Simulation summary

formula, space group, system, functional, result
sulvanite-type TaCu₃S₄, -, "chlorine-on-sulfur substitution, substitution level 1/16", DFT-PBEsol, cell length a 5.426 angstrom; average distance from the dopant site to its 4 nearest neighbors 2.641 angstrom; change in average atomic volume 0.621 %
ZnMgSiO₄, #74, "neutral zinc-site vacancy, 28-atom host supercell", DFT (r2SCAN), net spin magnetisation per cell 2 μ_B; maximum local spin moment 0.202 μ_B
monoclinic GaInO₃, -, "(100) surface plane, 19.0 Å thick layer", SCAN, valence band maximum below the vacuum level 7.0 eV
GeSc2SeTe3, Imm2, "(100) surface, 14.5 Å film", DFT-PBE, surface formation energy 0.1 J m-2
Lu₂Si₂O₇, #12, "(110) surface plane, 5.3 Å thick layer", DFT-PBE, valence band maximum below the vacuum level 6.4 eV
Al₂GaP₃, #156, "(112̄0) surface plane, 3.9 Å thick layer", DFT (r2SCAN), valence band maximum below the vacuum level 6.2 eV
3R-InCuO₂, -, "(101̄0) surface plane, 4.8 Å thick layer", PET-OMAD-S (machine-learned potential), surface formation energy 1.5 J m-2
TlCsClI, #99, "(110) surface plane, 10.5 Å thick layer", HSE06@PBE, CBM depth below vacuum 1.9 eV